DFT results

rVV10 predicts that a sheet of Sb2S3 [P21/c] (1 layer) (remark: doubtful: it relaxed to a cell whose proportions differ from the given one's by over 8%) has a cleaving energy of 0.41 J/m2.
DFT-r2SCAN gives a (110)-oriented surface of tetragonal Pd4RhCa5 [No. 123] (t_film = 7.4 Å) (remark: doubtful) a near-Fermi-level density of states (DOS, window half-width ≈ 0.2 eV) of 0.380 states/eV per atom.